ScPbRbBr₆ (P3̄1c, no. 163) was studied in r2SCAN+rVV10, where its calculated minimum direct energy gap equals 3.42 eV and its calculated band-gap energy (incl. SOC) equals 3.20 eV.

Within HSE06, NpSr₂N₃ (Cmc2₁, no. 36) is found to have a calculated minimum direct energy gap of 2.04 eV.

Within HSE06, WFeO₄ (Pbcn, no. 60) is found to have a calculated minimum direct energy gap of 2.03 eV and a calculated band-gap energy (incl. SOC) of 1.84 eV.

Within HSE06, SrCaH2Cl2 (P4mm) is found to have a calculated minimum direct energy gap of 5.00 eV and a calculated band-gap energy (incl. SOC) of 5.00 eV.